When P63/mmc Nb2GaC(10-10) on F-43m CdTe(110) is calculated with r2SCAN+rVV10 with HSE06 band edges (remark: this method failed a lab check: a barrier's change between two metals on one substrate), the φBn is 0.03 eV and the φBp is 1.26 eV. When SiO2(100) (P4_12_12) on a cubic NiAl(110) substrate is calculated with r2SCAN+rVV10 (remark: this method missed its lab check), the ion-clamped dielectric constant of the film perpendicular to its plane is 2.27. We ran r2SCAN with HSE06's opening on an a-SiO2/largely crystalline HfO2 stack with a dipole layer of 50% Ca/50% Ta oxide (remark: a learned potential made the glass) and found that its calculated slab band-gap energy is 4.773 eV. We ran r2SCAN+rVV10 on cubic La(110) on an orthorhombic Sr2PdO3(001) substrate (remark: this method failed a lab check: work of separation) and found that its separation work is 1.61 J m⁻².